DFT results

Q: What does r²SCAN give for a manganese-on-rhodium substitution (site 1 of 2) in tetragonal Rh3Ir in I4/mmm, tetragonal (1-in-24 replacement)?
A: The cell parameter a is 3.807 Å, the c is 7.628 Å, the average distance from the impurity site to the 12 nearest atoms is 2.696 Å and the relative change in mean atomic volume is -0.004 %.

Task: estimate the HSE06+D3(BJ) result for tungstenite (WS2) in P6_3/mmc, hexagonal.
Answer: calculated energy band gap 1.56 eV
Experimentally, WS2 (P63/mmc) has a band gap of 1.4 eV (bulk, indirect).

Q: What does r²SCAN give for orthorhombic CrScMgS4 in Imma, orthorhombic?
A: The cell parameter a is 7.352 Å, the lattice constant b is 7.393 Å and the c is 10.42 Å.

Q: What does LDA give for rhombohedral CoTeS2 in R-3m, rhombohedral?
A: The near-Fermi-level density of states (DOS, window half-width ≈ 0.4 eV) is 0.521 states/eV per atom.

Task: estimate the rVV10 result for a 2D sheet of monoclinic SnGeO3 in P2_1/c, monoclinic (layer count 1).
Answer: ΔEf -1.52 eV per atom

Task: estimate the WC result for the (110) facet of orthorhombic Ni3Cs2Te4 in Fmmm, orthorhombic (t_film = 11.4 Å) (remark: doubtful: it includes the strain energy of another functional's geometry).
Answer: surface energy 0.65 J/m2

Task: estimate the r²SCAN result for the (001) surface of YPt4Ge in Pmma (13.7 Å film).
Answer: average nearest-neighbor distance ⟨dNN⟩ 2.588 Å, vertical distance between the film's topmost and bottommost nuclei 11.66 Å and shortest interatomic distance d_min 2.448 Å

Q: What does PBEsol+DMFT give for a neutral Ge vacancy (next to 6 Co and 3 Mn) in MnCoGe in P31m (27-atom cell)?
A: The highest long-lived on-site d-electron moment in the paramagnetic (PM) phase is 3.117 Bohr magnetons and the max. instantaneous d moment is 3.361 Bohr magnetons.

Task: estimate the GGA-PBEsol result for orthorhombic PdCu7Sr8 in Pmm2, orthorhombic (dopant pair: middle) (remark: doubtful).
Answer: energy change ΔE on forming the pair from isolated defects 0.057 eV

Q: What does HSE give for monoclinic BiCdS2Cl in C2/m, monoclinic?
A: The shortest interatomic distance d_min is 2.583 Å.

Q: What does r²SCAN give for a neutral vacant gallium site (site 2 of 3) in orthorhombic Ga2InAs3 in Pmm2, orthorhombic (24-atom host supercell, chemical potentials taken from the elemental phases) (remark: doubtful)?
A: The formation energy is 3.51 eV.

Q: What does r²SCAN+SOC give for P substituting for N (next to 3 Hf and 3 Nb) in HfNbN2 in P-6m2 (1 in 24) (remark: doubtful: it includes the strain energy of another functional's geometry)?
A: The substitutional energy is 3.59 eV.

Q: What does r²SCAN give for monoclinic HgCd3S3Se in Cm, monoclinic?
A: The V/N is 26.4 Å3/atom.

Q: What does r²SCAN give for Br substituting for Cl in a sheet of LiO2Cl (1 in 8) (remark: doubtful)?
A: The ionisation energy is 5.47 eV.

Q: What does PET-OMat-S (machine-learned potential) give for orthorhombic Mg2CaS3 in Immm, orthorhombic?
A: The incompressibility is 66 GPa.

Task: estimate the LDA result for the (001) surface of LaSe2 in P21/c (8.4 Å film) (remark: doubtful: it includes the strain energy of another functional's geometry).
Answer: surface energy 0.84 J/m2